| formula | case | theory | remark | result |
|---|---|---|---|---|
| W(NtBu)2(NMe2)2 adsorbed on bare bixbyite In2O3(111) | coverage 0.56 per nm², intact | r2SCAN+rVV10 | - | q_ads (Bader, net) 0.16 e; adsorption-induced vacuum level shift -0.89 eV |
| polar orthorhombic (space group No. 29) Hf₀.₅Zr₀.₅O₂ co-substituted with La (6.25% of cation sites) and Ti (3.12% of cation sites) plus compensating O-site vacancies (1.56% of O sites) | stress-free, one quasi-random Zr15Hf14La2TiO63 cell | GGA-PBEsol | not checked against measurements | direction-averaged optical permittivity 5.37 |
| amorphous Ga-Zn oxide (Ga:Zn = 1:5) | Zn atom (bonded to 4 O; 3.78 Å from the defect) at interstitial H (charge -1; as H on metal; nearest metals Zn at 1.7 Å, Zn at 1.8 Å, Zn at 2.6 Å, Zn at 3.3 Å and Zn at 3.3 Å) | HSE06 on r2SCAN geometries | such values missed their lab check; a learned potential made the glass; usually not the lowest form at this charge | ⁶⁷Zn NQCC (C_Q) 22.0 MHz |
| fluorinated wurtzite ZnO (101̄0) surface with an F coverage of 11.9 nm⁻² | reaction Zn* + 2 F* + Hacnac(g) → Zn vacancy + ZnF(acnac)(g) + HF(g) (acnac = 4-iminopent-2-en-2-olate) at a top Zn atom (originally bonded to 4 F and 1 O), 1.34 nm² cell | ωB97M-V//r2SCAN+rVV10 | r2SCAN+rVV10 missed its lab check on which materials etch; the surface is metastable, as it has a lower form | energy change of the overall reaction per etched atom 2.07 eV |
| TiBr₄ on clean anatase TiO₂(101) | coverage 0.86 per nm², intact | r2SCAN+rVV10 | - | q_ads (Bader, net) 0.07 e; adsorption-induced vacuum level shift 0.72 eV |
| reaction Al(C2H5)2(acac)* → Al(C2H5)(acac)* + C2H5* on Al/Sc-terminated Al3Sc(111) | acac: acetylacetonate | rev-vdW-DF2 | this method puts whole depositions too far uphill | ΔE_rxn (species adsorbed separately) -0.23 eV |
| the aqueous equilibrium [Ga(NH3)5(H2O)]³⁺ + NH3 ⇌ [Ga(NH3)6]³⁺ + H2O | - | ωB97M-V/SMD//B3LYP-D4 with 12 explicit outer waters plus a DLPNO-CCSD(T) correction found without them | the same calculation in ωB97M-V/SMD missed its lab check; the method's mean absolute error on like measurements is 2.3 log units | binding constant expressed as log10 K at 25 °C 3.1 |
| AlAs | C_As center, charge -1 | r²SCAN | such values missed their lab check | As 3d core-electron binding energy shift ΔCEBE referenced to defect-free bulk (initial-state model, mean of 11 atoms at a distance of 3.9 Å from the defect centre) -0.34 eV |
| product complex of the gas-phase reaction HfCpCl3 + Si(OSiH3)3 → HfCpCl2 + SiCl(OSiH3)3 | doublet; second reactant: a molecular model of an E′ centre, which is a threefold Si with an unpaired electron; surface modeled: silica | r2SCAN-D4//ωB97X-D3(BJ) | not checked against measurements; strong spin-orbit coupling is left out | H − H(separated reactants) at 298 K -38.2 kJ mol⁻¹ |
| In substituting for Ti in amorphous TiN | mean over sites | RPBE on r2SCAN geometries | not checked against measurements; a learned potential made the glass | substitutional energy with respect to bulk indium and bulk titanium 4.18 eV |
| hydrogen transfer from adsorbed (CH₃)₃CNH₂ to the Si-terminated (101̄1) surface of hexagonal MoSi₂ to form adsorbed (CH₃)₃CNH | - | rev-vdW-DF2 | not checked against measurements | ΔE_rxn (species adsorbed separately) -0.55 eV |
| NH₂ adsorbed on Si-terminated tetragonal WSi₂(112) | 1.24 nm² cell | rev-vdW-DF2 | not checked against measurements | E_form per adsorbate (mean, 0.8 nm⁻², reference states NH₃(g), H₂(g)) -1.07 eV |